compound  symmetry  case  method  remark  result  measured
zinc-blende Si0.5Ge0.5 (110)  -  film thickness: 9.9 Å, termination: H  r2SCANh  -  theoretical bandgap energy 1.81 eV  Si0.5Ge0.5 (alloy, amorphous): optical gap = 1.45 eV (film, hydrogenated a-Si,Ge:H, about 50 at.% Ge, glow discharge, Tauc plot)
ordered Cd0.5Hg0.5CaS2  P3m1  -  PBE  -  theoretical widest gap in the density of states around EF 0.883 eV; theoretical HOMO-LUMO gap 0.883 eV  -
Ta2VC3  -  (001) film, roughly 14 Å in thickness, corresponding to a {110} face of the cubic parent  PBE  -  DOS within ~0.2 eV of EF 0.593 states/eV per atom  -
rhombohedral Sb (0001)  -  7.4 Å slab  PBEsol  -  avg. NN distance rNN 2.911 Å; film thickness measured between the outermost atomic centers 5.219 Å; separation of the closest pair of atoms 2.911 Å  -
CdCl2-type CoCl2  R-3m  sheet, 3 layers  WC  -  E_vac − E_CBM 6.02 eV  -
Ru2Cu3Al5  C2/m  -  PBEsol  -  formation energy from the elements -0.45 eV per atom  -
Nb2C  Pnma  (100) surface, 16.3 Å film  PBEsol  -  avg. NN distance rNN 2.143 Å; film thickness measured between the outermost atomic centers 14.86 Å; separation of the closest pair of atoms 2.076 Å  -
ordered Ta0.5Nb0.5C  C2/m  Mo substituting for Nb (MoNb), 25% Mo doping  r2SCAN+SOC  -  DOS within ~0.4 eV of EF 0.287 states/eV per atom  -
Zr3CN  R3c  -  PBEsol  -  DOS within ~0.4 eV of EF 0.613 states/eV per atom  -
CsCl-type MgRh  Pm-3m  -  PW91  doubtful  DOS within ~0.2 eV of EF 0.591 states/eV per atom  -
Ti6CN5  P2/m  Cr substituting for Ti (CrTi) (site 2 of 4), substituted fraction x = 1/12  r²SCAN  -  DOS within ~0.4 eV of EF 0.377 states/eV per atom; spin polarisation near the Fermi level -1.86 %; total magnetic moment per cell 1.743 Bohr magnetons; largest single-site spin moment (m_max) 2.188 Bohr magnetons  -
ordered Sc0.5Al0.5N (110)  P4/mmm  4.3 Å slab  PBE  -  theoretical lowest direct bandgap 1.070 eV  -
ordered Hg0.75Zn0.25Te  P-4m2  Cu substituting for Hg (CuHg) (site 2 of 2), 8.33% Cu doping  r2SCAN+rVV10  -  theoretical HOMO-LUMO gap 0.000 eV  -
Fe5Co2Ni3  P2/m  -  PET-OMat-S (machine-learned potential)  -  bulk modulus B 157 GPa  -
Pd4Au3Ag2In3  Imm2  Hg substituting for In (HgIn) (next to 3 Ag, 4 Au and 5 Pd), 11.1% Hg doping  PBE  -  DOS within ~0.4 eV of EF 0.343 states/eV per atom  -
Ti2Mo2CN  Imm2  (100) surface, 8.4 Å film  r²SCAN  -  work function 3.70 eV  -
ScLuAl2O6  P-3m1  N substituting for O (NO) (site 1 of 3), substituted fraction x = 1/18  r²SCAN  -  total magnetic moment per cell 1 Bohr magnetons; largest single-site spin moment (m_max) 0.486 Bohr magnetons  -
AlN  R-3m  neutral vacancy on the N sublattice (VN), +0.8% biaxial strain in the (111) plane, 32-atom supercell  PBEsol  -  total magnetic moment per cell 1 Bohr magnetons; largest single-site spin moment (m_max) 0.031 Bohr magnetons  -
LiCdPtSn  F-43m  neutral vacancy on the Pt sublattice (VPt), cell size N_atoms = 32  r²SCAN  -  average nearest-neighbor outward relaxation at the defect site -0.084 Å; maximum host-atom displacement 0.155 Å  -
PtCuAl4  P4/mmm  Cd substituting for Cu (CdCu), substituted fraction x = 1/4  SCAN  -  DOS within ~0.4 eV of EF 0.323 states/eV per atom  -
CSi3  R3m  -  WC  doubtful: it includes the strain energy of another functional's geometry  formation energy from the elements 0.27 eV per atom  -
Cd5HgS6  P3m1  neutral antisite Hg on the Cd sublattice (HgCd) (site 4 of 5), pure-element reservoirs, 36-atom supercell  r²SCAN  -  defect formation energy 1.23 eV  -
galena (PbS)  Fm-3m  (110) surface plane, 6.4 Å slab  HSE06  -  work function 4.42 eV  PbS (Fm-3m): work function = 4.8 eV
CaIn2P2 (11-20)  P6_3/mmc  4.0 Å slab  PBEsol  -  E_surf 0.71 J/m2  -
Al6As5P  Cm  -  GFN1-xTB (tight binding)  -  volume per atom 21.6 A^3/atom  -
Co3Pt2Ni3  P-4m2  Cu substituting for Ni (CuNi) (next to 4 Co, 4 Ni and 4 Pt), 16.7% Cu doping, +0.8% biaxial strain in the (001) plane  LDA  -  spin polarisation near the Fermi level -40.88 %; largest single-site spin moment (m_max) 1.590 Bohr magnetons  -
La2Hf3CN4  R-3m  -  PBEsol  -  DOS within ~0.4 eV of EF 0.226 states/eV per atom  -
CsFe2As2 (101)  I4/mmm  3.6 Å slab  MACE-MPA-0 (machine-learned potential)  -  E_surf 0.74 J/m2  -
Fe2P-type Pt2Ge  -  -  LDA  -  formation energy from the elements -0.37 eV per atom  -
orthorhombic perovskite SrHfO3  Pnma  -  r2SCAN+D3(BJ)-ATM  -  formation energy from the elements -3.70 eV per atom  formation enthalpy = -426.26 kcal/mol (298 K)
cuprite Cu2O (111)  -  10.0 Å slab  PBEsol+D3(BJ)  -  theoretical bandgap energy 0.50 eV  bulk Cu2O (cubic, Pn-3m): band gap = 2.17 eV (298 K)
YSc2N3 (110)  I4/mmm  9.3 Å slab  PBEsol  -  avg. NN distance rNN 2.205 Å; film thickness measured between the outermost atomic centers 7.129 Å; separation of the closest pair of atoms 2.141 Å  -